compound, symmetry, system, functional, remark, result
hydrogen interstitial defect in amorphous In-Hf-Zn oxide of metal composition In:Hf:Zn = 3:1:2, -, "-1 charge state, H coordinated to one Zn (1.66 Å) and two In (2.03, 2.04 Å), nearest O 2.38 Å from H", r2SCAN, a learned potential made the glass; this method's wavenumbers just missed their lab check, highest harmonic wavenumber of H 1428 cm-1; Bader charge of H -0.44 e
AlIr, Pm-3m, "vacancy-assisted Cu migration, Al-site substitutional–vacancy pair, vacancy also on the Al site", RPBE on r²SCAN geometries, not checked against measurements; may not be converged with the cell's size, solute-vacancy binding energy (positive if they attract) -0.24 eV
hcp-Ru Σ7 (0001) twist GB with Ni at the boundary, -, solute coverage 0.75 atoms/nm², r2SCAN, this method missed its lab check, segregation energy from its most stable site in bulk Ru (negative if bound) (most stable site) -0.38 eV
N(CH3)2 adsorbed on Al-terminated D023-ZrAl3(110), -, -, RPBE//rev-vdW-DF2, the same calculation in rev-vdW-DF2 missed its lab check, "formation energy (against CH4(g), NH3(g) and H2(g)) 1.29 eV"
amorphous Ga-Zn oxide (Ga:Zn = 1:5), -, "Zn atom (bonded to 4 O; 3.03 Å from the defect) at interstitial H (charge +1; as a hydroxyl; nearest metals Ga at 2.5 Å, Zn at 2.6 Å, Zn at 2.9 Å, Zn at 2.9 Å and Zn at 3.0 Å)", r2SCAN, "not checked against measurements; a learned potential made the glass; without the cell's charged background, about 0.2 eV higher per unit of positive charge; with the core hole its sign may differ", initial-state Zn 1s binding-energy shift (relative to its element's mean in the defect-free film) 0.08 eV; initial-state Zn 1s binding-energy shift (relative to the same atom without the defect) 0.10 eV
"otherwise H-covered Si(001)-2×1, with its top layer of Ge", -, "reaction GeH2C4H9* → GeH3* + CH2C(CH3)2(g) (β-hydride elimination; the group's β H atom goes to the Ge atom that bore the alkyl) at the two atoms of one dimer (Ge-GeH2C4H9 and Ge-H), 2.36 nm² supercell", r²SCAN+rVV10, not checked against measurements, activation barrier 3.28 eV; reverse barrier (from the adsorbed products) 2.24 eV
amorphous InGaZnO4 slab bearing 6.9 OH per square nanometer of surface, -, "band of the bend of OH bonded to Ga (the lower in wavenumber of 2 such; one mode per cell) at the reacting site after the step O-H* + AlMe3 → O-AlMe2* + CH4, cell area 1.2 nm²", PBEsol, "not checked against measurements; one small patch, and a learned potential made the glass; the product may have lower forms; rough, from few k-points", "infrared intensity (per cell, summed over both in-plane directions) 200 km/mol"
amorphous In-Ga-Zn oxide (In:Ga:Zn = 10:1:1), -, "In atom (bonded to 6 O and 1 H; to 6 O without the defect; 1.96 Å from the defect) at interstitial H (charge -1; as H on metal; nearest metals In at 1.7 Å, In at 2.0 Å, In at 3.1 Å, In at 3.5 Å and Ga at 3.7 Å)", HSE06 on r²SCAN geometries, "such values missed their lab check, which had only other elements; a learned potential made the glass; usually not the lowest form at this charge", quadrupole coupling C_Q of ¹¹⁵In 148 MHz